Calculated properties

diamond cubic Si in Fd-3m, Al on Si's site next to interstitial Na by DFT-HSE06 → total magnetic moment in charge state 0 0 Bohr magnetons